Calculated properties

* the reaction CH2N* → CH2* + N* on Si-terminated CoSi2(111): harmonic transition-state theory on RPBE//rev-vdW-DF2 (remark: the surface itself rearranges) common logarithm of the rate constant of the back reaction in s⁻¹ per site, at 300 °C and unit coverages 4.5
* the reaction Zn(Me-amd)(C2H5)* → Zn(Me-amd)* + C2H5* on Cu(111), Me-amd: N,N'-dimethylacetamidinate: harmonic transition-state theory on optB88-vdW//rev-vdW-DF2 (remark: the same calculation in rev-vdW-DF2 missed its lab check on barriers; only an estimate, as no saddle converged; a reactant or product has no intact minimum) common logarithm of the rate constant of the back reaction in s⁻¹ per site, at 300 °C and unit coverages 9.6
* the reaction SiI3N(C(CH3)(NCH3))(CH3)* → SiI2N(C(CH3)(NCH3))(CH3)* + I* on Ni-terminated δ-Ni2Si(100) (axes b < a < c): harmonic transition-state theory on optB88-vdW//rev-vdW-DF2 (remark: the same calculation in rev-vdW-DF2 missed its lab check on barriers) common logarithm of the rate constant of the back reaction in s⁻¹ per site, at 300 °C and unit coverages -5.8, reactive sticking coefficient at 300 °C (log10) 0.0
* reaction Ru(acac)3* → Ru(acac)2* + acac* on Ru/Si-terminated CsCl-type RuSi(110), acac: acetylacetonate: harmonic transition-state theory on RPBE//rev-vdW-DF2 (remark: DFT didn't follow the whole path) common logarithm of the rate constant of the back reaction in s⁻¹ per site, at 300 °C and unit coverages -0.8, reactive sticking coefficient at 300 °C (log10) -32.0